Calculations on the reaction CH3CH* + O* → CH3C* + OH* on Mo(321) with optB88-vdW//rev-vdW-DF2 (remark: the same calculation in rev-vdW-DF2 missed its lab check) yield an activation barrier from the separately adsorbed reactants of 1.02 eV.

With RPBE//rev-vdW-DF2, we obtain for the reaction Ru(Me-amd)* + O* → Ru(CH3NC(CH3)NCH2)* + OH* on Ru(10-15) (Me-amd: N,N'-dimethylacetamidinate) an activation barrier from the separately adsorbed reactants of 1.44 eV.